First-principles data

orthorhombic AlPdMg₄Ca in Cmcm, #63; DFT-r2SCAN; calculated Eg 0.00 eV
Hg2ZnCl4 in Pnma, window: 120 400; r2SCAN+rVV10; highest Γ-point phonon frequency without LO–TO splitting 327 cm^-1